Simulation summary

| crystal | space group | system | method | remark | result |
|---|---|---|---|---|---|
| Mn3CrPt12 | Im-3m | - | LDA | - | MAE per atom (> 0 for easy axis) 0.000 meV per atom; uniaxial magnetocrystalline anisotropy constant K_u (positive for easy axis) 0.000 MJ/m³; orbital part of the moment on the most strongly magnetic element 0.052 Bohr magnetons; ΔH_mix relative to MnPt3 (Pm-3m) and CrPt3 (Pm-3m) 5.751 meV per atom; ν_VRH 0.328; speed of sound (longitudinal, polycrystalline) 4.710 km/s |
| hexagonal BaMg6Zn4 | P-6m2 | - | OFR2 | - | N(E) within ~0.4 eV of E_F 0.412 states/eV per atom |
| layered perovskite Sr2TiO4 | - | (100) surface, 7.7 Å slab | PBEsol | - | surface energy γ 1.02 J m-2 |
| Sr6PtBi2 | P-62m | neutral Pt-on-Bi antisite, 27-atom cell, from the pure elements | vdW-DF-cx | doubtful: it includes the strain energy of another functional's geometry | formation energy E_f 1.06 eV |
| B2 CoFe | Pm-3m | Sc substituting for Co, 12.5% Sc | r²SCAN+SOC | - | N(E) within ~0.4 eV of E_F 0.419 states/eV per atom; net spin magnetisation per cell 34.17 Bohr magnetons; largest on-site spin moment 2.899 Bohr magnetons; largest orbital moment magnitude on any atom 0.065 Bohr magnetons |
| orthorhombic Cu2SiS3 | Fdd2 | I on the S site (site 3 of 3), 1-in-12 replacement | r²SCAN+D3(BJ)-ATM | doubtful: it includes the strain energy of another functional's geometry | ΔE_sub 2.36 eV |
| tetragonal AgCu5 | P4/mmm | - | r2SCAN | - | a-axis lattice constant 2.655 Å; c 10.60 Å; calculated density 9.455 g/cm³; ⟨d_NN⟩ 2.526 Å; minimum atomic pair distance r_min 2.500 Å |
| hexagonal LaCmCl6 | P-6 | - | PBEsol | - | calculated density 5.006 g/cm³; ⟨d_NN⟩ 2.865 Å; a-axis lattice constant 7.370 Å; c 4.221 Å; ⟨Cm–X⟩ bond distance for the 9 nearest neighbors 2.858 Å; mean nearest-neighbour (NN) distance of lanthanum for a coordination number of 9 2.909 Å |
| HfZrIr6 | P4/mmm | V substituting for Zr, 1 in 4 | r2SCAN | - | ΔE_sub 1.15 eV |
| tetragonal Zr3TiN4 | I4/mmm | neutral interstitial H, supercell size: 32 atoms, reference: pure elements | WC | doubtful: it includes the strain energy of another functional's geometry | formation energy E_f 1.38 eV |
| cubic Sr2ZrTaO6 | Fm-3m | - | HSE06 | - | cell volume per atom 13.6 Å³ per atom |
| tetragonal Ti2NbSb | P4/mmm | (110) surface, 9.7 Å slab | MACE-MPA-0 (machine-learned potential) | - | surface energy γ 1.31 J m-2 |